bare NiAl(110), surface Al atom (bonded to 6 Ni and 2 Al, and to O of the adsorbate; 0.2 Å above the adsorbate-free surface's top heavy atom) beside intact adsorbed Si(OEt)4, coverage 1.08 per nm² by r2SCAN+rVV10 (remark: partly dissociated, with a bond stretched by over 18%) -> shortest bond length Al-Ni 2.50 Å, longest bond length Al-Ni 2.69 Å, shortest bond length Al-Al 2.90 Å, longest bond length Al-Al 2.91 Å, bond length Al-O (to the adsorbate) 1.89 Å